Ca<sub>2</sub>MnV<sub>2</sub>O<sub>8</sub> [C2/m, monoclinic]
functional: rMS-RPBEl
remark: doubtful: it includes the strain energy of another functional's geometry
formation enthalpy: -2.42 eV per atom

N<sub>5</sub>S<sub>5</sub>Cl [C2/c, monoclinic], I-on-Cl substitution, 1 out of 4
functional: HSE06+D3(BJ)
remark: doubtful: it includes the strain energy of another functional's geometry
ΔE<sub>sub</sub>: 0.45 eV

Ba4PbAt4, (001) film, about 11 Å thick (on the ordered crystal's own axes), with I for the outermost At
functional: WC
calculated minimum direct energy gap: 0.534 eV

RbNaSe(100) slab [P4/nmm, tetragonal], slab thickness = 9.6 Å
functional: r2SCAN
electron affinity (EA): 1.45 eV

Ca3Zn2Ge4 [C2/m]
functional: HISS
calculated energy gap: 0.00 eV

Zr<sub>5</sub>S<sub>2</sub>(001) slab [C2/c, monoclinic], slab thickness = 6.4 Å
functional: r²SCAN+SOC
density of states within about 0.2 eV of the Fermi energy: 0.742 states/eV per atom

eta-uranium trioxide(100) slab, slab thickness = 7.8 Å
functional: HISS
calculated energy gap: 4.62 eV
observed: bulk UO3 (phase not stated): band gap 2.3 eV

copper(I) iodide, neutral missing Cu atom in a sheet, periodic cell with 36 atoms
functional: r2SCAN
remark: doubtful
electron work function: 5.08 eV